an O vacancy with added NH near the interface of amorphous HfO2 on amorphous InGaZn4O7 (z = 0.6 Å into amorphous InGaZn4O7, with z = 0 at interface 1) was studied in hybrid DFT (HSE06) (remark: one site in one model; a metastable level; the glass itself may hold the carrier; the passivant doesn't stay bonded at the defect; this method missed its lab check), where its +3/+2 trap level above the valence band edge of amorphous InGaZn4O7 equals 1.99 eV.
Within HISS, oxygen vacancy with incorporated nitrogen near the interface between amorphous Al2O3 and the amorphous InGaZn4O7 beneath it (z = 1.9 Å into amorphous Al2O3, with z = 0 at interface 1) (remark: one site in one model; the same calculation in HSE06 missed its lab check) is found to have a 0/-1 trap level above the valence band edge of amorphous InGaZn4O7 of 2.32 eV.